DFT results

* *CH2C(O)CHC(CH)O + *O → *CH2C(O)CHC(C)O + *OH on Co(0001): RPBE//rev-vdW-DF2 (remark: not checked against measurements) reaction energy (each species adsorbed separately) 0.39 eV
* Si0.5Ge0.5(100)-(2×1) surface, each dimer atom capped by one F, etch step (*Ge)(*Si)SiF2 → the surface without it + SiF2(g) (SiF2 leaving; once the site has reacted with 1 F2), initial bond lengths of one Si at the site: Si–F 1.59 and 1.59 Å, Si–Si 2.34 Å, Si–Ge 2.38 Å, 1.22 nm² surface cell: r²SCAN+rVV10 (remark: this method missed its lab check on desorption; one random arrangement of the alloy) reaction energy (to the separated products) 3.28 eV
* Mo(CH2CHCH2)(CO)(ads) → Mo(CO)(ads) + CH2CHCH2(ads) on Mo(110): optB88-vdW//rev-vdW-DF2 (remark: this method puts whole depositions too far uphill) reaction energy (each species adsorbed separately) 0.28 eV
* RhH(CO)* → Rh(CO)* + H* on Rh(111): RPBE//rev-vdW-DF2 (remark: this method puts whole depositions too far uphill) reaction energy (each species adsorbed separately) -0.17 eV
* amorphous Al2O3 with 7.2 OH per nm², reaction [CHO2]* + MoO2Cl2 → Cl* + [CHO2]MoO2Cl* at a full inhibitor layer of HCOOH (bound by HCOOH + OH* → CHO2* + H2O; 4.5 per nm²), 1.11 nm² cell: ωB97M-V//r²SCAN+rVV10 (remark: not checked against measurements; one patch of a glass that a learned potential made; other bonds change too; the slab has a lower form) reaction energy (from the separated reactants to the adsorbed products) -0.72 eV
* bond-breaking step that turns adsorbed Ti(NH)F2 into adsorbed TiNF2 plus hydrogen adatom on N/Ti-terminated TiN(100): rev-vdW-DF2 (remark: this method puts whole depositions too far uphill) reaction energy (each species adsorbed separately) 0.72 eV
* clean (0001) surface of ruthenium, reaction HfCp2Cl2 → Hf(C5H5)2Cl* + Cl* (HfCp2Cl2 = dichlorobis(cyclopentadienyl)hafnium) at a full inhibitor layer of bis(dimethylamino)dimethylsilane (bound by SiMe2(NMe2)2 → SiC6H17N2* + ½ H2; 1.9 per nm²), 1.57 nm² of surface per supercell: r²SCAN+rVV10 (remark: not checked against measurements; a product has no bond to the surface, and might desorb; the inhibitors move aside, over an unknown barrier) reaction energy (from the separated reactants to the adsorbed products) 0.26 eV
* amorphous SiO2 with 4.1 OH per nm², reaction [C4H7O2]* + HfCl4 → Cl* + [C4H7O2]HfCl3 at a full inhibitor layer of butanoic acid (bound by nPrCOOH + OH* → C4H7O2* + H2O; 3.4 per nm²), less one molecule per cell,, 1.45 nm² cell: HSE06-D3(BJ)//r²SCAN+rVV10 (remark: not checked against measurements; one patch of a glass that a learned potential made; the separated products may be too high; the slab has a lower form) reaction energy (from the separated reactants to the separated products) 0.55 eV
* NiSi(010) surface step CH3NH(ad) → CH3N(ad) + H(ad) (Ni/Si-terminated, cell edges b < a < c): r²SCAN+rVV10//rev-vdW-DF2 (remark: not checked against measurements) reaction energy (each species adsorbed separately) -0.37 eV
* Si(111) with a monolayer of H (one on each outermost Si atom), etch step (*Si)SiHCl2 → *SiCl + SiHCl(g) (SiHCl leaving), simulation box with 1.15 nm² in-plane area: r²SCAN+rVV10 (remark: this method missed its lab check on desorption) reaction energy (to the separated products) 2.56 eV
* SiH3CH3* → SiH2CH3* + H* step on the Si-terminated IrSi(011) slab (axes b < a < c): RPBE//rev-vdW-DF2 (remark: not checked against measurements) reaction energy (each species adsorbed separately) -1.27 eV
* clean (111) surface of copper, reaction C6H4N3* + H2 → benzotriazole + H* at a full inhibitor layer of benzotriazole (bound by benzotriazole → C6H4N3* + ½ H2; 4.7 per nm²), 1.48 nm² of surface per supercell: RPBE//r²SCAN+rVV10 (remark: r2SCAN+rVV10 missed its lab check on layers' densities and losses; other bonds change too) reaction energy (from the separated reactants to the separated products) -1.75 eV, desorption energy of the gaseous product -1.39 eV
* hydrogenated amorphous silicon carbide (a-SiC:H, 42 at.% H, Si40C44H60 cell), reaction Si-Si + HF → Si-F + H-Si of one molecule with one Si-Si bond, lowest identified by screening such bonds: r²SCAN on r²SCAN+rVV10 geometries (remark: the same calculation in r2SCAN+rVV10 missed its lab check on reaction energies; the glass is a bond-switching model) reaction energy (from the free gas and the empty glass, negative if favourable) -2.04 eV
* cyclo[CH(SiH2)CHCHCHCH](ads) → cyclo[CH(SiH)CHCHCHCH](ads) + H(ads) over Si-terminated TaSi2 (10-12): rev-vdW-DF2 (remark: not checked against measurements) reaction energy (each species adsorbed separately) 0.06 eV
* otherwise unpassivated GaN(10-10) surface, reaction OH* → O* + H* (decomposition of an adsorbed fragment; the group's H moves to a surface N atom that is three or more bonds from its site, and its O atom bonds to a surface Ga atom that is two bonds from its site) at two bonded surface atoms (Ga-OH and N-H), slab model with a 1.32 nm² lateral cell: r²SCAN+rVV10 (remark: not checked against measurements) reaction energy 0.81 eV, reaction energy (to the product, at the best site found) 0.34 eV
* cyclo[CH(SiH3)CHCHCHCH]* → cyclo[CH(SiH2)CHCHCHCH]* + H* on C54-type TiSi2(111) with Si termination: rev-vdW-DF2 (remark: not checked against measurements) reaction energy (each species adsorbed separately) -0.33 eV